formula & space group & case & functional & remark & result \\
\hline
LaIn2BiSe4 & P2/m & neutral In vacancy (site 2 of 2), 32-atom cell & DFT (r2SCAN) & - & calculated largest E_g near the Fermi energy 0.436 eV; calculated occupied-unoccupied gap 0.000 eV \\
BaSrTiMnSe₆ & #156 & - & hybrid DFT (HSE06) & doubtful: it includes the strain energy of another functional's geometry & E_mix (ref. Ba₂TiMnSe₆ and Sr₂TiMnSe₆, both P3̄m1) 0.850 meV atom⁻¹ \\